Calculated properties

formula & symmetry & case & theory & average DOS within approximately ±0.4 eV of the Fermi level [states/eV per atom] \\
\hline
tetragonal GaCu$_{3}$La$_{2}$Ge$_{4}$ & P-4m2, No. 115 & neutral antisite Ga on the Ge sublattice (GaGe) (site 2 of 3), periodic cell with 30 atoms & r²SCAN+D3(BJ) & 0.255 \\